First-principles data

Q: What does r²SCAN give for Mn3 Rh1 V4 [No. 123]?
A: The unscreened free-carrier plasma energy ħω_p is 4.27 eV, the lowest bare plasma energy over all polarisations is 4.14 eV, the energy of the lowest plasmon mode is 12.10 eV, the localised surface plasmon Q factor (−ε$_1$/ε$_2$) for 633 nm light is 0.04, the fraction of incident sunlight absorbed by an opaque specimen is 41 % and the T$_{vis}$ of a 10 nm film is 22 %.

Task: estimate the r²SCAN result for Cu1 Mg1 Sc1 [No. 189].
Answer: unscreened free-carrier plasma energy ħω_p 4.15 eV, lowest bare plasma energy over all polarisations 3.65 eV, energy of the lowest plasmon mode 4.88 eV, transparency window width above the plasmon energy 0.00 eV, localised surface plasmon Q factor (−ε$_1$/ε$_2$) for 633 nm light 0.87 and fraction of incident sunlight absorbed by an opaque specimen 34 %

Task: estimate the r²SCAN result for Cu1 Ga1 Hf2 [No. 38].
Answer: unscreened free-carrier plasma energy ħω_p 4.41 eV, lowest bare plasma energy over all polarisations 3.50 eV, energy of the lowest plasmon mode 15.83 eV, localised surface plasmon Q factor (−ε$_1$/ε$_2$) for 633 nm light 0.20, fraction of incident sunlight absorbed by an opaque specimen 45 % and T$_{vis}$ of a 10 nm film 38 %

Q: What does r²SCAN give for Ga1 Ta1 Zn2 [No. 123]?
A: The unscreened free-carrier plasma energy ħω_p is 5.37 eV, the lowest bare plasma energy over all polarisations is 5.17 eV, the energy of the lowest plasmon mode is 16.41 eV, the fraction of incident sunlight absorbed by an opaque specimen is 49 %, the T$_{vis}$ of a 10 nm film is 25 % and the width of the photon-energy range with hyperbolic dispersion is 0.00 eV.

Q: What does r²SCAN+rVV10 give for Au1 Cs1 Te3 Y1 [No. 63]?
A: The unscreened free-carrier plasma energy ħω_p is 2.02 eV, the lowest bare plasma energy over all polarisations is 0.29 eV, the energy of the lowest plasmon mode is 1.50 eV, the transparency window width above the plasmon energy is 0.00 eV, the fraction of incident sunlight absorbed by an opaque specimen is 71 % and the T$_{vis}$ of a 10 nm film is 80 %.

Task: estimate the r²SCAN result for Cu5 In7 Y1 [No. 44].
Answer: unscreened free-carrier plasma energy ħω_p 4.87 eV, lowest bare plasma energy over all polarisations 4.62 eV, energy of the lowest plasmon mode 12.27 eV, localised surface plasmon Q factor (−ε$_1$/ε$_2$) for 633 nm light 0.39, fraction of incident sunlight absorbed by an opaque specimen 31 % and T$_{vis}$ of a 10 nm film 12 %

Task: estimate the r²SCAN result for Ag1 Au3 La3 [No. 44].
Answer: unscreened free-carrier plasma energy ħω_p 3.25 eV, lowest bare plasma energy over all polarisations 2.44 eV, energy of the lowest plasmon mode 11.57 eV, localised surface plasmon Q factor (−ε$_1$/ε$_2$) for 633 nm light 0.67, fraction of incident sunlight absorbed by an opaque specimen 39 % and T$_{vis}$ of a 10 nm film 40 %

Task: estimate the r²SCAN result for Co3 Mn1 Sc1 Zr1 [No. 160].
Answer: unscreened free-carrier plasma energy ħω_p 3.33 eV, energy of the lowest plasmon mode 9.57 eV, localised surface plasmon Q factor (−ε$_1$/ε$_2$) for 633 nm light 0.00, fraction of incident sunlight absorbed by an opaque specimen 39 %, T$_{vis}$ of a 10 nm film 17 % and width of the photon-energy range with hyperbolic dispersion 0.00 eV

Q: What does r²SCAN give for InGa4Sn [P6/mmm]?
A: The unscreened free-carrier plasma energy ħω_p is 8.11 eV, the lowest bare plasma energy over all polarisations is 7.36 eV, the energy of the lowest plasmon mode is 13.04 eV, the localised surface plasmon Q factor (−ε$_1$/ε$_2$) for 633 nm light is 0.61, the fraction of incident sunlight absorbed by an opaque specimen is 21 % and the T$_{vis}$ of a 10 nm film is 10 %.

Task: estimate the r²SCAN result for Cu3 Sc1 Y2 [No. 123].
Answer: unscreened free-carrier plasma energy ħω_p 5.02 eV, lowest bare plasma energy over all polarisations 4.49 eV, energy of the lowest plasmon mode 12.30 eV, localised surface plasmon Q factor (−ε$_1$/ε$_2$) for 633 nm light 0.47, fraction of incident sunlight absorbed by an opaque specimen 39 % and T$_{vis}$ of a 10 nm film 49 %

Q: What does r²SCAN give for ordered SrMg$_{0.5}$Zn$_{1.5}$ [No. 44]?
A: The unscreened free-carrier plasma energy ħω_p is 4.75 eV, the lowest bare plasma energy over all polarisations is 4.62 eV, the energy of the lowest plasmon mode is 10.19 eV, the localised surface plasmon Q factor (−ε$_1$/ε$_2$) for 633 nm light is 1.3, the fraction of incident sunlight absorbed by an opaque specimen is 26 % and the T$_{vis}$ of a 10 nm film is 47 %.

Q: What does r²SCAN give for Ag1 Pd2 Y3 [No. 123]?
A: The unscreened free-carrier plasma energy ħω_p is 5.34 eV, the lowest bare plasma energy over all polarisations is 4.66 eV, the energy of the lowest plasmon mode is 10.97 eV, the localised surface plasmon Q factor (−ε$_1$/ε$_2$) for 633 nm light is 0.81, the fraction of incident sunlight absorbed by an opaque specimen is 38 % and the T$_{vis}$ of a 10 nm film is 53 %.

Task: estimate the r²SCAN result for Pd2AuAl2 [P4/mbm].
Answer: unscreened free-carrier plasma energy ħω_p 5.33 eV, lowest bare plasma energy over all polarisations 4.87 eV, energy of the lowest plasmon mode 12.10 eV, fraction of incident sunlight absorbed by an opaque specimen 41 %, T$_{vis}$ of a 10 nm film 31 % and width of the photon-energy range with hyperbolic dispersion 0.00 eV

Q: What does r²SCAN give for Sr2Cu2Sn [Immm]?
A: The unscreened free-carrier plasma energy ħω_p is 2.79 eV, the lowest bare plasma energy over all polarisations is 2.41 eV, the energy of the lowest plasmon mode is 11.20 eV, the localised surface plasmon Q factor (−ε$_1$/ε$_2$) for 633 nm light is 0.46, the fraction of incident sunlight absorbed by an opaque specimen is 45 % and the T$_{vis}$ of a 10 nm film is 32 %.

Q: What does r²SCAN give for Bi1 In1 Pd2 [No. 123]?
A: The unscreened free-carrier plasma energy ħω_p is 6.22 eV, the lowest bare plasma energy over all polarisations is 5.64 eV, the energy of the lowest plasmon mode is 11.15 eV, the localised surface plasmon Q factor (−ε$_1$/ε$_2$) for 633 nm light is 0.04, the fraction of incident sunlight absorbed by an opaque specimen is 36 % and the T$_{vis}$ of a 10 nm film is 20 %.

Task: estimate the r²SCAN result for Pd15InBi4 [P4/mmm].
Answer: unscreened free-carrier plasma energy ħω_p 3.21 eV, lowest bare plasma energy over all polarisations 2.47 eV, localised surface plasmon Q factor (−ε$_1$/ε$_2$) for 633 nm light 0.25, fraction of incident sunlight absorbed by an opaque specimen 37 %, T$_{vis}$ of a 10 nm film 15 % and width of the photon-energy range with hyperbolic dispersion 0.00 eV